DFT results

1. a-HfO<sub>2</sub> (6.7 OH/nm²), reaction O-H* + HfCpCl3 → O-HfCl3* + CpH (HfCpCl3 = trichloro(cyclopentadienyl)hafnium) at a full inhibitor layer of acetylacetone (enol) (bound by Hacac + OH* → C5H7O2* + H2O; 3.3 per nm²), 1.19 nm² surface unit cell, gas-phase pressure of 10 Pa: transition-state theory on rev-vdW-DF2//r2SCAN+rVV10 (remark: not checked against measurements; a surface atom is drawn up, over an unknown barrier; an unconfirmed saddle; one patch of a glass that a learned potential made; with estimated vibrations) log10(r<sub>net</sub> / s⁻¹) per site at 150 °C, competing reactions neglected -22.1, log10(r<sub>net</sub> / s⁻¹) per site at 250 °C, competing reactions neglected -18.3, log10(r<sub>net</sub> / s⁻¹) per site at 350 °C, competing reactions neglected -15.6
2. clean (100)-oriented TiN surface, reaction [C4H9S]* + ZnEt2 → Et* + [C4H9S]ZnEt (ZnEt2 = diethylzinc) at a full inhibitor layer of butanethiol (bound by BuSH → C4H9S* + ½ H2; 5.6 per nm²), less one molecule per cell,, 1.78 nm² surface unit cell, gas-phase pressure of 10 Pa: transition-state theory on optB88-vdW//r2SCAN+rVV10 (remark: not checked against measurements; the reference layer relaxed to a lower form; with estimated vibrations) log10(r<sub>net</sub> / s⁻¹) per site at 150 °C, competing reactions neglected -9.4, log10(r<sub>net</sub> / s⁻¹) per site at 250 °C, competing reactions neglected -6.7, log10(r<sub>net</sub> / s⁻¹) per site at 350 °C, competing reactions neglected -4.9
3. a-SiO<sub>2</sub> with 4.1 F/nm², methoxo(methyl)bis(methylcyclopentadienyl)hafnium adsorbed, supercell area of 1.45 nm²: HSE06-D3(BJ)//r2SCAN+rVV10 (remark: not checked against measurements; one patch of a glass that a learned potential made; the adsorbed molecule has a nearly broken bond; the slab has a lower form) adsorption energy of the intact molecule, negative when bound -0.95 eV
4. Ru (0001), bare, reaction Si(NCO)4 → Si(NCO)3* + NCO*, supercell area of 1.01 nm²: RPBE//r2SCAN+rVV10 (remark: r2SCAN+rVV10 missed its lab check on barriers; a lower path may exist) activation barrier relative to the adsorbed state 1.01 eV, transition-state level, with the zero of energy at the separated reactants 1.19 eV
5. Cu (111), bare, reaction RuO4 → RuO3* + O* at a full inhibitor layer of 1-octanethiol (bound by OctSH → C8H17S* + ½ H2; 6.1 per nm²), less one molecule per cell,, 1.48 nm² surface unit cell, gas-phase pressure of 10 Pa: transition-state theory on rev-vdW-DF2//r2SCAN+rVV10 (remark: not checked against measurements; an unconfirmed saddle; its electronic state is in doubt; with estimated vibrations) activation energy of the reaction from the adsorbed state, from the local Arrhenius slope at 250 °C 0.76 eV, log10(k/s⁻¹) from the adsorbed state at 250 °C 5.9, log10 of the back-reaction rate constant in s⁻¹ at 250 °C 11.8, log10 of the forward rate per site in s⁻¹ at 250 °C, ignoring the reverse reaction 4.2
6. bare W(110), triisobutylaluminium adsorbed on a full inhibitor layer of aniline (bound by aniline → C6H6N* + ½ H2; 2.7 per nm²), less one molecule per cell,, 1.48 nm² cell: optB88-vdW//r2SCAN+rVV10 (remark: not checked against measurements) adsorption energy of the intact molecule, negative when bound -1.82 eV